DFT results

Within PBEsol, Ge5SSe2Te2 (Cm) is found to have a shortest Ge nearest-neighbour distance of 2.503 Å and a first-shell Ge bond distance (max.) of 3.101 Å.

Within PBE, monoclinic GeSi2O6 (C2, #5) is found to have a shortest Ge nearest-neighbour distance of 1.754 Å and a first-shell Ge bond distance (max.) of 1.756 Å.

monoclinic GeSi5 (C2/m, #12) was studied in PBEsol, where its shortest Ge nearest-neighbour distance equals 2.393 Å and its first-shell Ge bond distance (max.) equals 2.445 Å.

Within PBEsol, monoclinic Ge2SiN4 (Cc, #9) is found to have a shortest Ge nearest-neighbour distance of 1.823 Å and a first-shell Ge bond distance (max.) of 1.876 Å.

Within PBEsol, Ti2SiGe (C2/m) is found to have a shortest Ge nearest-neighbour distance of 2.665 Å and a first-shell Ge bond distance (max.) of 3.058 Å.

monoclinic GeSiN2O (Cm, #8) (-2.4% biaxial strain in (100), no Poisson relaxation) was studied in PBE (remark: doubtful), where its shortest Ge nearest-neighbour distance equals 1.783 Å.

Within PBEsol, GeSiO4 (P21) is found to have a shortest Ge nearest-neighbour distance of 1.743 Å and a first-shell Ge bond distance (max.) of 1.756 Å.

Within PBE, monoclinic PdNiGeSi (Pm, #6) is found to have a shortest Ge nearest-neighbour distance of 2.430 Å and a first-shell Ge bond distance (max.) of 2.833 Å.

GeSn5N8 (Pm) was studied in PBE, where its shortest Ge nearest-neighbour distance equals 1.861 Å and its first-shell Ge bond distance (max.) equals 1.968 Å.

Within PBEsol, PtPd3Ge2Si2 (Pm) is found to have a shortest Ge nearest-neighbour distance of 2.471 Å and a first-shell Ge bond distance (max.) of 2.890 Å.

Within r²SCAN, triclinic ordered Sn0.75Ge0.75Si1.5N4 (P1, #1) (biaxial ε∥ = -2.25%, (010) plane) (remark: doubtful: two programs disagree under PBEsol) is found to have a shortest Ge nearest-neighbour distance of 1.791 Å.

Si2GeN4 (P21/m) was studied in LDA, where its shortest Ge nearest-neighbour distance equals 1.807 Å and its first-shell Ge bond distance (max.) equals 1.840 Å.